First-principles data

Ag grain-boundary diffusion in the (11-21)[1-100] symmetric tilt GB of HCP Ru | RPBE (remark: the same calculation in r2SCAN missed its lab check) | diffusion barrier of the Ag_RuV_Ru pair along [1-100] 1.60 eV | diffusion barrier of the Ag_RuV_Ru pair along [11-2-6] 1.63 eV